DFT results

We ran GGA-PBE on a (0001) slab of ilmenite-type LiNbO₃ (18.9 Å thin film) and found that its electron affinity χ is 2.7 eV. When LiNbO3 (R3c) is measured, the electron affinity is 1.5 eV.
We ran r²SCAN on Co substituting for Ru (site 3 of 3) in MoRu5 [P-6m2] (20% Co) and found that its density of states within about 0.4 eV of the Fermi energy is 0.886 states/eV per atom, its spin polarisation in the vicinity of the Fermi level is -1.64 %, its M_tot per cell is 1.655 μ_B and its largest on-site spin moment is 1.672 μ_B.
We ran GGA-PBEsol on a (11-20) slab of trigonal Zn₄S₃Se [P3m1] (9.6 Å thin film) and found that its theoretical Eg^dir is 2.339 eV.
We ran GGA-PBEsol on MnFe2Ni [P4/mmm] and found that its theoretical energy band gap is 0.0 eV.